ordered Ba0.5Ca0.5F2 [R-3m, no. 166], +1.5% biaxial strain in the (11-20) plane, other dimensions held | HSE06@PBE | theoretical band gap: 8.5 eV
Pb3GeO4 [Cm, no. 8], on the lattice of Sn3GeO4 | rev-vdW-DF2 | theoretical band gap: 1.4 eV
Pt3Cu3SnSb [Pmm2] | DFT-PBEsol | theoretical band gap: 0.0 eV
ordered Cd0.6Zn0.4S0.6Se0.4 [Cm, no. 8], +2.25% shear strain between [001] and [010] | DFT (LDA) | theoretical band gap: 0.8 eV
TiPtSe2Te2 [P-3m1, no. 164], at 3 GPa | hybrid DFT (HSE06) | theoretical band gap: 0.0 eV
In2GeSiO7 [Cm, no. 8], -2% biaxial strain in the (001) plane | HSE06@PBE | theoretical band gap: 4.2 eV
ordered W0.5Mo0.5Si2 [C2/m, no. 12], -1% uniaxial strain along [100] | DFT-PBEsol | theoretical band gap: 0.0 eV
SrMg2P2 [P-3m1, no. 164] | HSE06@PBE | theoretical band gap: 2.2 eV
WSe3 [P4/ncc, no. 130], -3% biaxial strain in the (001) plane, other dimensions held | DFT-PBEsol (remark: doubtful: the gap is so narrow that the bands may be crossed or inverted) | theoretical band gap: 0.1 eV
ordered Mg0.5Zn0.5Al2O4 [F-43m, no. 216], +1.5% biaxial strain in the (111) plane | AM05 | theoretical band gap: 4.1 eV
α-Ga2O3 [R-3c], at 6 GPa | LAK | theoretical band gap: 4.1 eV; vs observed: Ga2O3 (α, corundum, R-3c) at ambient pressure: band gap = 5.1 eV
BiSe2 [C2/m, no. 12] | TPSS | theoretical band gap: 0.8 eV